Computed values

r2SCAN+rVV10//rev-vdW-DF2 predicts that an ethylbenzene adlayer on Mo(321) (1.11 nm² cell, PhEt: ethylbenzene) (remark: not checked against measurements) has an average adsorption energy per adsorbate at a coverage of 0.9 nm⁻² (negative if bound) of -2.95 eV, an average adsorption energy per adsorbate at a coverage of 1.8 nm⁻² (negative if bound) of -2.92 eV, an average adsorption energy per adsorbate at a coverage of 2.7 nm⁻² (negative if bound) of -2.21 eV and an average adsorption energy per adsorbate at a coverage of 3.6 nm⁻² (negative if bound) of -1.69 eV.
r2SCAN+rVV10//rev-vdW-DF2 predicts that a layer of adsorbed CH<sub>3</sub> on Mo/Si-terminated tetragonal MoSi<sub>2</sub>(110) (1.25 nm² surface supercell) (remark: not checked against measurements; the surface itself rearranges; at best metastable in rev-vdW-DF2; a forced packing, past saturation) has an average adsorption energy per adsorbate at a coverage of 12.8 nm⁻² (negative if bound) of -1.03 eV.
rev-vdW-DF2 gives AlCl on Cu(111) (0.9 nm² surface supercell) (remark: not checked against measurements) an average adsorption energy per adsorbate at a coverage of 1.1 nm⁻² (negative if bound) of -2.14 eV, an average adsorption energy per adsorbate at a coverage of 6.7 nm⁻² (negative if bound) of -2.30 eV and an average adsorption energy per adsorbate at a coverage of 10.0 nm⁻² (negative if bound) of -2.15 eV.
RPBE//rev-vdW-DF2 gives an adlayer of dmbd on Ru(0001) (1.02 nm² cell, dmbd: 2,3-dimethylbutadiene) (remark: not checked against measurements; a forced packing, past saturation) an average adsorption energy per adsorbate at a coverage of 3.9 nm⁻² (negative if bound) of 1.25 eV.
r2SCAN+rVV10//rev-vdW-DF2 gives C<sub>2</sub>H<sub>4</sub> on Rh(111) (1.01 nm² surface supercell) (remark: a forced packing, past saturation; the slab's lower magnetic state isn't used) an average adsorption energy per adsorbate at a coverage of 7.0 nm⁻² (negative if bound) of -1.00 eV and an average adsorption energy per adsorbate at a coverage of 7.9 nm⁻² (negative if bound) of -0.47 eV.